Calculated properties

| Compound | Case | Functional | Remark | Result |
|---|---|---|---|---|
| amorphous In-Ga oxide (In:Ga = 1:2) | O atom (bonded to 1 In and 2 Ga; 3.10 Å from the defect) at interstitial H (charge +1; as a hydroxyl; nearest metals Ga at 2.4 Å, Ga at 2.5 Å, In at 2.5 Å, Ga at 2.6 Å and In at 2.8 Å) | LAK on r2SCAN geometries | such values missed their lab check; a learned potential made the glass; the sign means little, as η is near 1 | oxygen-17 quadrupolar coupling C_Q -4.52 MHz |
| amorphous In-Ga oxide (In:Ga = 2:1) | O atom (bonded to 3 In and 1 Ga; 3.20 Å from the defect) at an O vacancy holding one H (charge +1; as H on metal; the missing O was bonded to 2 In and 1 Ga; nearest metals In at 1.9 Å, Ga at 2.0 Å, In at 2.5 Å, In at 3.4 Å and In at 3.4 Å) | DFT (r2SCAN) | such values missed their lab check; a learned potential made the glass | oxygen-17 quadrupolar coupling C_Q 4.41 MHz; η_Q 0.63 |
| non-crystalline In–Ga–Zn oxide with [In]:[Ga]:[Zn] = 1:4:1 | O atom (bonded to 1 In, 1 Ga and 1 Zn; 2.58 Å from the defect) at interstitial H (charge -1; as H on metal; nearest metals Ga at 1.6 Å, Zn at 2.7 Å, Ga at 3.1 Å, Ga at 3.2 Å and Zn at 3.3 Å) | LAK on r2SCAN geometries | such values missed their lab check; a learned potential made the glass; usually not the lowest form at this charge | oxygen-17 quadrupolar coupling C_Q 5.57 MHz |
| amorphous Ga-Zn oxide (Ga:Zn = 1:1) | O atom (bonded to 3 Ga at 1.88 to 1.97 Å), defect-free, quenched sample 5 | HSE06 on r2SCAN geometries | such values missed their lab check; a learned potential made the glass | oxygen-17 quadrupolar coupling C_Q 6.00 MHz |